fcc Cu Σ9 (114)[11̄0] symmetrical tilt grain boundary with Zr impurity, substituting for Cu 1.0 Å from the boundary plane, one solute atom per 1.08 nm²
functional: r²SCAN
remark: this method missed its lab check
ΔE_seg (bulk Cu substitutional reference, negative = exothermic segregation): -0.23 eV